DFT results

formula  symmetry  system  method  remark  result
Be2Zn5S4Se3  No. 160  -  PET-OMAD-S (machine-learned potential)  -  lowest optical phonon at the zone centre (negative if imaginary) 34.51 cm⁻¹; mean lattice thermal conductivity at 300 K 11.27 W/(m K); lattice thermal conductivity across the c axis at 300 K 13.27 W/(m K); lattice thermal conductivity along the c axis at 300 K 7.253 W/(m K); mean lattice thermal conductivity at 300 K with a single isotope of each element 11.83 W/(m K)
Ti2AuH2  No. 139  -  DFT (r2SCAN)  -  density of states within about 0.2 eV of the Fermi level 0.846 states/eV per atom
ordered Hf0.5Ti0.5NbGe  No. 107  -  PBEsol+DMFT  -  largest lasting moment of a d shell in the paramagnet 0.104 μB; largest instantaneous moment of a d shell 1.710 μB; mass enhancement of the quasiparticles 1.099
ordered Mg2Si0.5Ge0.5O4  No. 216  -  MS1  -  volume 10 Å³ per atom
Ag6Al  C2/m  -  DFT (r2SCAN)  -  volume 17 Å³ per atom
Sr3Al2As3P  C2  -  HISS  doubtful: it includes the strain energy of another functional's geometry  energy of mixing from Sr3Al2P4 and Sr3Al2As4 in the C2/c structure -6.998 meV/atom
Sr2CrNbO6  C2/m  -  hybrid DFT (HSE06)  not the ground state  largest spin moment on one atom 2.555 μB
In2SiGeO7  No. 74  -  hybrid DFT (HSE06)  doubtful: it includes the strain energy of another functional's geometry  energy of mixing from In2Si2O7 and In2Ge2O7 in the Fd-3m structure -2.067 meV/atom
SiGe  Imm2  -1.6% biaxial strain in the (001) plane  PBEsol on HSE06 bands + SOC  doubtful  electron mobility at 300 K (mean over directions) 5604 cm²/(V s); electron mobility at 300 K (in the strained plane, on average) 4866 cm²/(V s); electron mobility at 300 K (normal to the strained plane) 7079 cm²/(V s)
BaPdSb  P-6m2  -  PET-OMat-S (machine-learned potential)  -  bulk modulus 49 GPa
Ti3TaIn2  No. 164  -  DFT (r2SCAN)  -  volume 18 Å³ per atom
NaCaBN2  I-4m2  -  DFT-PBEsol  without LO-TO splitting  highest zone-center phonon 1662 cm⁻¹